bare Ru(0001), (2,4-dimethylpentadienyl)(ethylcyclopentadienyl)ruthenium adsorbed on a full inhibitor layer of 3-hexyne (bound by hexyne → C6H9* + ½ H2; 3.2 per nm²), less one molecule per cell,, 1.57 nm² cell
functional: rev-vdW-DF2//r2SCAN+rVV10
remark: not checked against measurements
molecular adsorption energy (negative if bound): -0.54 eV

amorphous SiO2 with 1.4 free OH per nm², etch step (*O)3SiF + HF(g) + H2O(g) → (*O)2SiF2 + *OH + H2O(g) (HF breaking the Si-O back bond, with H2O as the proton's relay), at the Si that starts bonded to F at 1.58, O at 1.62, O at 1.64 and O at 1.66 Å, whose 1.66 Å bond breaks, 1.45 nm² cell
functional: r2SCAN+rVV10
remark: not checked against measurements; a lower adsorbed state, with the proton already passed, may exist; one patch of a glass that a learned potential made; one site of one small amorphous model; the surface is metastable, as it has a lower form
co-adsorption energy of both molecules before reaction (negative if bound): -1.21 eV

non-crystalline In-Zn oxide of metal composition In:Zn = 1:2, O atom (neighbours Zn at 1.99 Å (which has 4 O), Zn at 2.01 Å (4 O), In at 2.14 Å (5 O), In at 2.31 Å (6 O); 2.35 Å from the defect) at interstitial H (charge -1; as H on metal; nearest metals Zn at 1.5 Å, In at 2.2 Å, Zn at 2.5 Å, In at 2.6 Å and Zn at 2.8 Å)
functional: DFT (r2SCAN)
remark: not checked against measurements; a learned potential made the glass; usually not the lowest form at this charge; includes a lasting rearrangement of the glass; without the cell's charged background, about 0.2 eV higher per unit of positive charge; with the core hole its sign may differ
initial-state O 1s binding-energy shift (relative to its element's mean in the defect-free film): -0.01 eV
initial-state O 1s binding-energy shift (relative to the same atom without the defect): -0.38 eV

hydroxylated monoclinic ZrO2(-111), with 4.5 bridging OH per nm², recoil ejection of OH from the surface, 6.595 eV center-of-mass recoil of OH along the outward normal, with its O atom 0.39 Å below the highest atom and 2 O-Zr bonds to the substrate, cell area 1.33 nm², T = 0 K, one trajectory
functional: r2SCAN molecular dynamics
remark: the fragment may still share charge with the slab where its flight was stopped
rise of the OH (at 6.37 fs): 0.54 Å
rise of the OH (at 13.41 fs): 1.07 Å
rise of the OH (at 20.04 fs): 1.50 Å
rise of the OH (at 28.89 fs): 2.02 Å
rise of the OH (at 39.39 fs): 2.55 Å
rise of the OH (at 49.89 fs): 3.03 Å

Si-H scission by F⁻(aq) (SiGe model cluster: Si(GeH3)F2-H), associative attack at 1 molar etchant, with 3 more water molecules included explicitly
functional: DLPNO-CCSD(T)/CBS//B3LYP-D4 plus ωB97M-V/SMD solvation
remark: this method missed its lab check
Gibbs energy of the fourth transition state relative to the separated reactants (Si-H breaks and 3 H transfers, 25 °C): 83.7 kJ/mol
Gibbs energy of the product complex relative to the separated reactants (25 °C): -102.7 kJ/mol

CH2NH(ads) → CH2(ads) + NH(ads) on W(110)
functional: rev-vdW-DF2
C-N distance in the transition state (breaking bond): 1.99 Å
magnitude of the transition state's imaginary frequency (rigid slab): 520 cm-1
net Bader charge on the adsorbate in the transition state: -1.21 e
zero-point correction to the forward barrier: -0.09 eV

Ge–H oxidation reaction between the germanium model cluster GeH(GeH3)2-H and H2O2 in water, single-step oxidation in 1 M etchant, 3 extra water molecules treated explicitly
functional: LC-ωPBE-D3(BJ)/SMD//B3LYP-D4
remark: this method missed its lab check; the change with temperature is unreliable; B3LYP-D4 and ωB97M-V disagree, so the saddle may be misplaced; ωB97M-V's barriers for Ge and SiGe are far above those from measured etch rates
log10 of the Eyring rate per bond in s⁻¹ (80 °C, 1 mol/L of etchant): -15.4

a-Si3N4 with 4.3 NH2/nm² and 4.3 NH/nm², reaction [C4H10O3Si]H* + MoO2Cl2 → [C4H10O3Si]MoO2Cl* + HCl at a full inhibitor layer of butyltrihydroxysilane (bound by Si(nBu)(OH)3 + NH2* → SiC4H11O3* + NH3; 3.4 per nm²), at a gas pressure of 10 Pa, in a 1.16 nm² simulation cell
functional: transition-state theory on rev-vdW-DF2//r2SCAN+rVV10
remark: not checked against measurements; an unconfirmed saddle; its edge-sharing tetrahedra may be unusually reactive; one patch of a glass that a learned potential made; the slab has a lower form; with estimated vibrations
Arrhenius activation energy of the reaction from the adsorbed state (400 °C): 0.60 eV
log10 of the rate constant of the reaction from the adsorbed state in s⁻¹ (400 °C): 8.7
log10 of the reaction probability per collision (400 °C): -6.9

diamond cubic silicon, boron–chromium defect pair (B_Si–Cr_i), charge-state-specific ground-state geometry
functional: hybrid DFT (HSE06)
lowest principal value of the elastic dipole (positive if it expands the crystal) (charge 0): -7.0 eV
middle principal value of the elastic dipole (positive if it expands the crystal) (charge 0): -4.3 eV
highest principal value of the elastic dipole (positive if it expands the crystal) (charge 0): -4.3 eV

initially bare amorphous-phase InGaZnO4 with 3.4 × 10¹⁴ S atoms/cm² incorporated in place of O, 1.16 nm^2 surface supercell
functional: r2SCAN+rVV10
remark: one patch of a glass that a learned potential made
mean Bader charge before the modification (surface Zn bonded to 1 S of the added atoms): 1.30 e
mean Bader charge after the modification (surface Zn bonded to 1 S of the added atoms): 1.17 e
mean length of the intact back bonds to O before the modification (surface Zn bonded to 1 S of the added atoms): 1.970 Å
mean length of the intact back bonds to O after the modification (surface Zn bonded to 1 S of the added atoms): 1.968 Å

cyclo-[C(CH2CH3)(SiH2)CHCHCHCH] on Si-terminated NiSi2(111)
functional: rev-vdW-DF2
shortest bond from adsorbate Si to surface Si: 2.31 Å
shortest bond from adsorbate C to surface Si: 2.01 Å
longest C-C bond length within the adsorbate: 1.59 Å
C-Si bond length within the adsorbate: 1.92 Å
Si-H bond length within the adsorbate: 1.50 Å

the gas-phase reaction RuCpI(CO)2 → RuCpI(CO) + CO
functional: a collision-limit estimate on ωB97M-V//PBE0-D3(BJ)
remark: not checked against measurements
log10 of an upper bound on the high-pressure rate constant in s⁻¹ (200 °C): 0.7
log10 of an upper bound on the high-pressure rate constant in s⁻¹ (300 °C): 3.7
log10 of an upper bound on the high-pressure rate constant in s⁻¹ (400 °C): 5.8

monoclinic hafnium dioxide, vacancy–hydrogen defect pair (V_O–H_i), charge +1, on the O site with 3 Hf at 2.04 to 2.14 Å, atom: Hf with 6 O at 2.03 to 2.18 Å and 1 H at 2.17 Å, 2.1 Å from the defect
functional: DFT (r2SCAN)
remark: the H fills the vacancy
Bader charge of Hf (ground state): 2.61 e
change in the Bader charge of Hf (from the perfect crystal): -0.04 e

the reaction Al(C2H5)2Cl* → Al(C2H5)Cl* + C2H5* on Al/Ni-terminated NiAl(110)
functional: harmonic transition-state theory on optB88-vdW//rev-vdW-DF2
remark: the same calculation in rev-vdW-DF2 missed its lab check on barriers
log10 of the forward rate constant in s⁻¹ (200 °C): 9.3
log10 of the forward rate constant in s⁻¹ (300 °C): 9.8
log10 of the forward rate constant in s⁻¹ (400 °C): 10.2
log10 of the backward rate constant in s⁻¹ (300 °C, per site at unit coverages): 10.4
log10 of the reaction probability per collision from the gas (300 °C): 0.0

AbbA BcA-stacked parallel ZrSe2-on-GaSe heterobilayer, stacking listed bottom to top, anions in uppercase, layers strained to a common in-plane lattice constant
functional: rev-vdW-DF2
remark: not checked against measurements
electrostatic potential step (vacuum above minus below): -102.2 mV
interlayer shear mode of rigid layers: 15.0 cm-1
interlayer breathing mode of rigid layers: 29.9 cm-1

free-standing (100) film of 5 cation layers cut from body-centred tetragonal (P42/mnm) AlN, pristine surface, indexed using lattice parameters 5.3, 5.3 and 3.1 Å
functional: r2SCAN+rVV10
remark: not checked against measurements
spacing between cation layers 1 and 2 (counted from the surface, mean of both faces): 2.497 Å
spacing between cation layers 2 and 3 (counted from the surface, mean of both faces): 2.603 Å

PtSi [Pnma], free-standing 0.64 nm diameter [100] nanowire, 12 atoms per repeat, as Pt6Si6
functional: PBEsol on rescaled r2SCAN geometries
remark: this method missed its lab check on elements' work functions; partly reconstructed from the ideal cut; counted from a Fermi level inside its gap
work function: 4.69 eV

SiCl2F(ads) → SiCl2(ads) + F(ads) on Ni-terminated δ-Ni2Si(100) (axes b < a < c)
functional: r2SCAN+rVV10//rev-vdW-DF2
remark: not checked against measurements
reaction energy (each species adsorbed separately): 0.51 eV

the reaction SiH2SiH2* → 2 SiH2* on Mo(111)
functional: rev-vdW-DF2
remark: not checked against measurements
reaction energy (each species adsorbed separately): -1.34 eV

the reaction TiCl* → Ti* + Cl* on Si-terminated TiSi(210) (axes b < c < a)
functional: rev-vdW-DF2
remark: this method puts whole depositions too far uphill
reaction energy (each species adsorbed separately): 1.06 eV

gas-phase dissociative ionization e⁻ + Ti(SiMe3)Cl3 → Ti(SiMe3)Cl2⁺ (rearranged) + Cl + 2 e⁻
functional: ωB97M-V//ωB97X-D3(BJ)
remark: not checked against measurements; a ground state's spin is unsure
thermochemical threshold energy at 0 K: 10.94 eV

Al(CH2CHCH2)Cl* → Al(CH2CHCH2)* + Cl* on Al/Co-terminated CoAl(110)
functional: rev-vdW-DF2
Al-Cl distance in the transition state (breaking bond): 2.35 Å
magnitude of the transition state's imaginary frequency (rigid slab): 39 cm-1
net Bader charge on the adsorbate in the transition state: -0.10 e
zero-point correction to the forward barrier: -0.06 eV

the gas-phase reaction MoBr4 → MoBr3 + Br
functional: a collision-limit estimate on PBE0-D3(BJ) with Lindemann falloff
remark: not checked against measurements
log10 of an upper bound on the rate constant in s⁻¹ (300 °C, in 100 Pa of N2): -9.6

clean Si(001)-(2×1) surface, reaction BH3(g) → BH2* + H* (dissociative adsorption) at the two atoms of one dimer (bare Ge and bare Ge), periodic surface cell, 2.36 nm²
functional: r2SCAN+rVV10
remark: this method missed its lab check on barriers
activation barrier (from the adsorbed state): 0.10 eV
transition-state energy (relative to the separated reactants): -1.42 eV
reverse barrier: 0.12 eV